First-principles data

Compound, Space group, System, Functional, Remark, Result
OH-terminated α-cristobalite SiO2(101) with 4.9 single Si-OH groups per nm², -, "band of the torsion of OH bonded to Si (one mode per cell) at the reacting site after the step O-HfCl3* + iPrOH → O-HfCl2(OiPr)* + HCl (earlier: HfCl4 binds at O-H and loses Cl as HCl), computational cell 1.6 nm² in area", rev-vdW-DF2, such values missed their lab check in r2SCAN+rVV10; the product may have lower forms, harmonic frequency 534 cm⁻¹
amorphous InGaZnO4 with 6.9 OH/nm², -, "band of the bend of OH bonded to Ga and In (the higher in wavenumber of 2 such; one mode per cell) at the reacting site after the step O-ZrCl3* + H2O → O-ZrCl2(OH)* + HCl (earlier: ZrCl4 binds at O-H and loses Cl as HCl), computational cell 1.2 nm² in area", GGA-PBEsol, "such values missed their lab check in r2SCAN+rVV10; one small patch, and a learned potential made the glass; other bonds also changed, which the equation doesn't show; the product may have lower forms", harmonic frequency 1117 cm⁻¹
clean W(110), -, "band of the rock of CH3 bonded to N (the 3rd highest in wavenumber of 3 such; one mode per cell) at the reacting site after the step SiMe3(NMe2) → SiMe3* + NMe2*, computational cell 1.1 nm² in area", rev-vdW-DF2, such values missed their lab check in r2SCAN+rVV10; the product may have lower forms, harmonic frequency 1044 cm⁻¹
zinc-blende AlAs, F-43m, "O on As's site next to a vacancy of Al, charge 0, C3v symmetry, local vibrational mode: the 3rd highest of 5, mostly of atoms other than the defect's O, 2-fold degenerate, in a phonon gap", PBEsol at r2SCAN's lattice, "its lab check passed, but had no case like this; the ground state's spin is unsure", "ω_harm (64-site cell, 1 k-point) 308 cm⁻¹"
theta-Al2O3, -, "(Si(Al) + N(O)) complex, charge 0, at a 4-fold site of O, Cs symmetry, local vibrational mode: the only one, shared by the defect's N and Si", RPBE at r2SCAN's lattice, "its lab check passed, but had no case like this", harmonic vibrational frequency 1024 cm⁻¹
hydroxylated (-111) face of monoclinic-phase HfO2 with singly coordinated OH at 2.3 nm⁻² and bridging OH at 2.3 nm⁻², -, "band of the symmetric C-H stretch of CH3 bonded to Al (one mode per cell) at the reacting site after the step O-H* + AlMe3 → O-AlMe2* + CH4, computational cell 1.3 nm² in area", GGA-PBEsol, such values missed their lab check in r2SCAN+rVV10; the product may have lower forms, harmonic frequency 2936 cm⁻¹
H-terminated Si(100)-(2×1) (one H per dimer atom), -, "loss peak (mostly the Si-H stretch of SiH bonded to three Si) in the infrared difference spectrum (after less before, reacting groups only, field normal to the surface, 20 cm-1 line width) of the step Si-H* + SiPh(OMe)3 → Si-SiPh(OMe)2* + MeOH, computational cell 1.2 nm² in area", r2SCAN+rVV10, the product may have lower forms, harmonic frequency 2156 cm⁻¹
clean Ru(0001), -, "band of the up-and-down vibration of H bonded to three Ru (the lower in wavenumber of 2 such; one mode per cell) at the reacting site after the step SiH2* → SiH* + H* (earlier: SiH4 dissociates at its bond to H, then the fragment gives H to the face), computational cell 1.0 nm² in area", GGA-PBEsol, "such values missed their lab check in r2SCAN+rVV10; one H had left the Si atom beforehand, which the equation doesn't show; the product may have lower forms", harmonic frequency 1155 cm⁻¹
baddeleyite (ZrO2), -, "(Ti(Zr) + N(O)) complex, charge +4, at a 3-fold site of O, C1 symmetry, local vibrational mode: the highest of 2, mainly a stretch of O-N", HSE06 at r2SCAN's lattice, "its lab check passed, but had no case like this", harmonic vibrational frequency 1222 cm⁻¹
wurtzite GaN, -, "(Be(i) + Sc(Ga)) complex, charge +2, Cs symmetry, local vibrational mode: the 2nd highest of 7", PBEsol at r2SCAN's lattice, -, harmonic vibrational frequency 814 cm⁻¹
CaF2, Fm-3m, "Y on Ca's site next to interstitial H, charge 0, C4v symmetry, local vibrational mode: the 3rd highest of 3, mostly of atoms other than the defect's H", HSE06 at r2SCAN's lattice, may lie within the host's longitudinal optical band, harmonic vibrational frequency 454 cm⁻¹
wurtzite AlN, P6_3mc, "(Ga(Al) + B(Al)) complex, charge +1, C1 symmetry, local vibrational mode: the highest of 2", RPBE at r2SCAN's lattice, -, harmonic vibrational frequency 969 cm⁻¹
clean Ir(111), -, "band of the C-C stretch of CH bonded to two C and Co (mixed with the bend of CH bonded to two C and Co; the higher in wavenumber of 2 such; 2 modes per cell) at the reacting site after the step CoCp(CO)2 → Co(C5H5)(CO)* + CO*, computational cell 1.0 nm² in area", GGA-PBEsol, such values missed their lab check in r2SCAN+rVV10; the product may have lower forms, intensity-weighted ⟨ν̃_harm⟩ 1353 cm⁻¹
4H-SiC, P6_3mc, "complex of vanadium substituting for Si and Mg substituting for Si, 4H polytype, charge -1, Cs symmetry, local vibrational mode: the 2nd highest of 5, mostly of atoms other than the defect's Mg, in a phonon gap", RPBE at r2SCAN's lattice, "its lab check passed, but had no case like this; the structure may be metastable in r2SCAN", harmonic vibrational frequency 704 cm⁻¹
"Si0.5Ge0.5(100)-(2×1), with one H on each dimer atom", -, "band of the antisymmetric deformation of CH3 bonded to C (mixed with the scissor of CH2 bonded to C and N; antisymmetric deformation of CH3 bonded to N; 8 modes per cell) at the reacting site after the step Si-H* + Hf(NEtMe)4 → Si-Hf(NEtMe)3* + HNEtMe, 1.2 nm² cell", GGA-PBEsol, one random arrangement of the alloy; the product may have lower forms, intensity-weighted ⟨ν̃_harm⟩ 1411 cm⁻¹
clean Rh(111), -, "band of the symmetric Rh-C stretch of CH2 bonded to C and two Rh (mixed with the skeletal bend at CH2 bonded to C and two Rh; skeletal bend at Rh bonded to C and 9 Rh; one mode per cell) at the reacting site before the step Et* + H* → C2H6 (earlier: C2H6 dissociates at a bond to H), computational cell 1.0 nm² in area", rev-vdW-DF2, such values missed their lab check in r2SCAN+rVV10, harmonic frequency 406 cm⁻¹
2H-MoS2, P6_3/mmc, "(H(i) + v(Mo)) complex, 2H polytype, at the measured lattice, charge -3, Cs symmetry, local vibrational mode: the 2nd highest of 3, a bend or wag of H across its bond to S", HSE, the structure may be metastable in r2SCAN, harmonic vibrational frequency 683 cm⁻¹
(0001) face of beta-Si3N4 carrying 6.0 NH2 sites and 6.0 NH sites per nm², -, "band of the symmetric N-H stretch of weakly hydrogen-bonded NH2 bonded to Si (one mode per cell) at the reacting site after the step N-H* + Si(nPr)(OMe)3 → N-Si(nPr)(OMe)2* + MeOH, computational cell 1.5 nm² in area", r2SCAN+rVV10, such values missed their lab check in r2SCAN+rVV10; the product may have lower forms, harmonic frequency 3484 cm⁻¹; harmonic frequency with H replaced by D 2518 cm⁻¹
clean Ge(001)-2×1, -, "band of the antisymmetric deformation of GeH3 bonded to Ge (2 modes per cell) at the reacting site after the step GeH4(g) → GeH3* + H* (at the two atoms of one dimer (bare Ge and bare Ge)), 2.6 nm² cell", r2SCAN+rVV10, the product may have lower forms, intensity-weighted ⟨ν̃_harm⟩ 878 cm⁻¹; harmonic frequency with H replaced by D 624 cm⁻¹
bare Mo(110), -, "band of the antisymmetric stretch of H bonded to Mo and Si (mixed with the symmetric stretch of H bonded to Mo and Si; 2 modes per cell) at the reacting site after the step SiH2Cl2 → SiH2Cl* + Cl*, 1.1 nm² cell", rev-vdW-DF2, such values missed their lab check in r2SCAN+rVV10; the product may have lower forms, intensity-weighted ⟨ν̃_harm⟩ 976 cm⁻¹
CuAu-I ordered In0.5Ga0.5As, P-4m2, "(H(i) + v(As)) complex, In and Ga in alternate (001) planes (the real alloy is mostly random), charge +2, C2v symmetry, local vibrational mode: the highest of 3, an asymmetric In-H-In stretch", HSE06 at r2SCAN's lattice, "the structure may be metastable in r2SCAN; rough, as the stretch pulls hard on its neighbours", "ω_harm (64-site cell, 1 k-point) 925 cm⁻¹"
Si0.25Ge0.75(001)-2×1 (clean), -, "band of the bend of SiH bonded to two Ge and Si (the lower in wavenumber of 2 such; one mode per cell) at the reacting site after the step BH3(g) → BH2* + H* (at the two atoms of one dimer (bare Si and bare Si)), computational cell 2.5 nm² in area", r2SCAN+rVV10, the product may have lower forms, harmonic frequency 562 cm⁻¹; harmonic frequency with H replaced by D 434 cm⁻¹
zinc-blende GaAs, F-43m, "Se on As's site next to Si on As's site, charge 0, Cs symmetry, local vibrational mode: the highest of 3", RPBE at r2SCAN's lattice, -, "ω_harm (64-site cell, 1 k-point) 401 cm⁻¹"
cubic Y2O3, -, "(Si(Y) + N(O)) complex, charge +3, C1 symmetry, local vibrational mode: the 3rd highest of 5", HSE06 at r2SCAN's lattice, "its lab check passed, but had no case like this", harmonic vibrational frequency 872 cm⁻¹